Simulation summary

CH2OH* → HCHO* + H* on Mo(321) was studied in RPBE//rev-vdW-DF2, where its activation energy from the adsorbed reactant equals 0.66 eV.
AlH(CH3)2Br* → AlH(CH3)Br* + CH3* on Al-terminated Al3Ta(110) was studied in rev-vdW-DF2 (remark: this method missed its lab check; the barrier may be too low, as DFT didn't follow the whole path), where its activation energy from the adsorbed reactant equals 0.50 eV.
Within rev-vdW-DF2, the reaction Sc(Me-amd)* → Sc(CH3NC(CH3)NCH2)* + H* on Al/Sc-terminated Al3Sc(111) (Me-amd: N,N'-dimethylacetamidinate) (remark: this method missed its lab check) is found to have an activation energy from the adsorbed reactant of 0.98 eV.
the reaction SiF2CH3* → CH3* + SiF2* on Si-terminated Mo3Si(110) was studied in r2SCAN+rVV10//rev-vdW-DF2 (remark: the same calculation in rev-vdW-DF2 missed its lab check), where its activation energy from the adsorbed reactant equals 0.71 eV.
CH2CHCH* decomposition to C2H2* + CH2* on an Ni-terminated δ-Ni2Si(100) slab with axes labelled so that b < a < c was studied in optB88-vdW//rev-vdW-DF2 (remark: the same calculation in rev-vdW-DF2 missed its lab check; the surface itself rearranges), where its activation energy from the adsorbed reactant equals 1.24 eV.
Within r2SCAN+rVV10//rev-vdW-DF2, the reaction cyclo[C(CH2CH3)CH2CH2CHCH]* → EtCpH* + H* on Al/Ni-terminated NiAl(110) (EtCpH: 1-ethylcyclopentadiene) (remark: the same calculation in rev-vdW-DF2 missed its lab check) is found to have an activation energy from the adsorbed reactant of 0.63 eV.
Within rev-vdW-DF2, SiI3CH3(ads) → CH3(ads) + SiI3(ads) on C54-phase TiSi2(111) with Si termination (remark: this method missed its lab check; only an estimate, as no saddle converged) is found to have an activation energy from the adsorbed reactant of 1.22 eV and a transition-state level on the energy profile, with the gas-phase reactant as zero of 0.54 eV.
Within RPBE//rev-vdW-DF2, the elementary step CH2OH* → HCHO* + H* at the Ni/Si-terminated (111) surface of NiSi is found to have an activation energy from the adsorbed reactant of 0.45 eV.
the reaction HCN* → CN* + H* on Mo/Si-terminated tetragonal MoSi2(110) was studied in RPBE//rev-vdW-DF2 (remark: a much lower path may exist), where its activation energy from the adsorbed reactant equals 1.49 eV and its transition-state level on the energy profile, with the gas-phase reactant as zero equals 0.01 eV.
the reaction CH2C(C)OH* → CHC(C)OH* + H* on Cu(111) was studied in rev-vdW-DF2 (remark: this method missed its lab check), where its activation energy from the adsorbed reactant equals 1.39 eV.
the elementary step cyclo[CH2CH2CH2CH2CH2]* → cyclo[CH2CH2CH2CH2CH]* + H* on the Co/Si-terminated CoSi(100) surface was studied in RPBE//rev-vdW-DF2 (remark: the reactant is unbound in this method, so this means little), where its activation energy from the adsorbed reactant equals 0.85 eV.
Within optB88-vdW//rev-vdW-DF2, the dissociation of adsorbed C2H5 to adsorbed CH3 and CH2 on Sc/Si-terminated ScSi(010) (c < a < b setting) (remark: the same calculation in rev-vdW-DF2 missed its lab check) is found to have an activation energy from the adsorbed reactant of 2.05 eV.
Within RPBE//rev-vdW-DF2, the reaction cyclo[CCCHCHCHCH]* → cyclo[CCCCHCHCH]* + H* on Ir(111) is found to have an activation energy from the adsorbed reactant of 1.30 eV.
transfer of one H atom from adsorbed cyclo[CH2CH2CH2CHCH] to the surface, giving cyclo[CH2CH2CHCHCH]*, on the aluminum-terminated (100) facet of RuAl was studied in optB88-vdW//rev-vdW-DF2 (remark: the same calculation in rev-vdW-DF2 missed its lab check), where its activation energy from the adsorbed reactant equals 0.90 eV and its transition-state level on the energy profile, with the gas-phase reactant as zero equals -0.24 eV.
Within optB88-vdW//rev-vdW-DF2, Ta(NH3)I3* → Ta(NH2)(HI)I2* on the N-terminated ε-TaN(10-11) surface (remark: the same calculation in rev-vdW-DF2 missed its lab check; only an estimate, as no saddle converged) is found to have an activation energy from the adsorbed reactant of 2.30 eV.
the reaction O2* → 2 O* on Rh(111) precovered with 6.0 CO per nm² (1.01 nm² cell) was studied in optB88-vdW//rev-vdW-DF2 (remark: the same calculation in rev-vdW-DF2 missed its lab check on clean surfaces' barriers), where its activation energy from the adsorbed reactant equals 0.12 eV, its reverse reaction barrier with respect to separately adsorbed products equals 2.40 eV and its TS energy shift, covered minus clean surface, gas-referenced equals 0.21 eV.
RuO(OH)* → RuO2* + H* on Ru(10-11) was studied in r2SCAN+rVV10//rev-vdW-DF2 (remark: the same calculation in rev-vdW-DF2 missed its lab check), where its activation energy from the adsorbed reactant equals 1.00 eV.
Within optB88-vdW//rev-vdW-DF2, CH2C(OH)CHCO* → CH2C(O)CHCO* + H* on Ni(111) (remark: the same calculation in rev-vdW-DF2 missed its lab check) is found to have an activation energy from the adsorbed reactant of 0.69 eV and a transition-state level on the energy profile, with the gas-phase reactant as zero of -1.63 eV.
the breakup of surface-bound CCCC into adsorbed CCC and a C adatom on the ruthenium/silicon-terminated (110) face of RuSi with the CsCl crystal structure was studied in optB88-vdW//rev-vdW-DF2 (remark: the same calculation in rev-vdW-DF2 missed its lab check; the surface itself rearranges), where its activation energy from the adsorbed reactant equals 1.49 eV.
Within r2SCAN+rVV10//rev-vdW-DF2, the elementary step CH3CH2CH* → CH3CH2C* + H* at the N/Ti-terminated (100) surface of TiN (remark: the same calculation in rev-vdW-DF2 missed its lab check) is found to have an activation energy from the adsorbed reactant of 0.96 eV.
Within RPBE//rev-vdW-DF2, the reaction Ta(Cp)* → Ta* + (Cp)* on Si-terminated TaSi2(10-12) (remark: the saddle has no imaginary mode on a rigid slab; DFT didn't follow the whole path; the top lies below the separated reactants or products) is found to have an activation energy from the adsorbed reactant of 2.43 eV.
Al(Me-amd)Cl* → AlCl* + Me-amd* on the Al/Rh-terminated RhAl(110) surface (Me-amd: N,N'-dimethylacetamidinate) was studied in rev-vdW-DF2 (remark: this method missed its lab check), where its activation energy from the adsorbed reactant equals 0.33 eV.
Within rev-vdW-DF2, the reaction Ir(C2H4)2(Cp)* → Ir(C2H4)(Cp)* + C2H4* on Al/Ir-terminated IrAl(110) (remark: this method missed its lab check; only an estimate, as no saddle converged) is found to have an activation energy from the adsorbed reactant of 2.06 eV and a transition-state level on the energy profile, with the gas-phase reactant as zero of 1.39 eV.
the decomposition SiCl3I* → SiCl3* + I* over MnP-structured RhSi (011), Si termination, axes b < a < c was studied in optB88-vdW//rev-vdW-DF2 (remark: the same calculation in rev-vdW-DF2 missed its lab check; only an estimate, as no saddle converged), where its activation energy from the adsorbed reactant equals 0.22 eV and its transition-state level on the energy profile, with the gas-phase reactant as zero equals -0.54 eV.
Within rev-vdW-DF2, the reaction HN(CH3)2* → N(CH3)2* + H* on Si-terminated ZrSi2(021) (axes c < a < b) (remark: this method missed its lab check) is found to have an activation energy from the adsorbed reactant of 0.77 eV and a transition-state level on the energy profile, with the gas-phase reactant as zero of -0.29 eV.
Within r2SCAN+rVV10//rev-vdW-DF2, splitting of AlH(CH3)* into AlH* + CH3* on the mixed aluminum/cobalt-terminated CoAl(110) surface (remark: the same calculation in rev-vdW-DF2 missed its lab check; the slab's lower magnetic state isn't used) is found to have an activation energy from the adsorbed reactant of 1.82 eV.
Within RPBE//rev-vdW-DF2, the reaction WO(Cp)* → W(Cp)* + O* on W(110) (remark: the barrier may be too low, as DFT didn't follow the whole path) is found to have an activation energy from the adsorbed reactant of 0.79 eV.
Within r2SCAN+rVV10//rev-vdW-DF2, AlH(CH3)Cl* → AlHCl* + CH3* on Al-terminated Al3Ti(110) (remark: the same calculation in rev-vdW-DF2 missed its lab check; the saddle is mainly another motion than the bond's breaking) is found to have an activation energy from the adsorbed reactant of 0.64 eV and a transition-state level on the energy profile, with the gas-phase reactant as zero of -1.33 eV.
the reaction Cu(acac)2* → Cu(acac)* + acac* on Al-terminated θ-CuAl2(001) precovered with 1.6 acac per nm² (1.83 nm² cell, acac: acetylacetonate) was studied in r2SCAN+rVV10//rev-vdW-DF2 (remark: the same calculation in rev-vdW-DF2 missed its lab check on clean surfaces' barriers; the surface itself rearranges; the layer rearranges into a higher form than its reference, and a lower one may exist; it may split as it lands; the barrier may be far too high, as the path may not begin at the reactant's lowest pose; the saddle has no imaginary mode on a rigid slab), where its activation energy from the adsorbed reactant equals 0.58 eV.
the reaction CO2* → CO* + O* on Si-terminated NiSi2(111) was studied in r2SCAN+rVV10//rev-vdW-DF2 (remark: the same calculation in rev-vdW-DF2 missed its lab check; the top lies below the separated reactants or products), where its activation energy from the adsorbed reactant equals 0.74 eV and its transition-state level on the energy profile, with the gas-phase reactant as zero equals 0.38 eV.
Within optB88-vdW//rev-vdW-DF2, the reaction HCl* → Cl* + H* on Si-terminated TiSi(210) (axes b < c < a) (remark: the same calculation in rev-vdW-DF2 missed its lab check; the saddle is mainly another motion than the bond's breaking) is found to have an activation energy from the adsorbed reactant of 0.01 eV and a transition-state level on the energy profile, with the gas-phase reactant as zero of -0.48 eV.
the reaction Al(CH3CH(CH2)CH3)(CH3)* → Al(CH3CH(CH2)CH3)* + CH3* on Al-terminated γ-TiAl(110) was studied in RPBE//rev-vdW-DF2 (remark: the top lies below the separated reactants or products), where its activation energy from the adsorbed reactant equals -0.03 eV.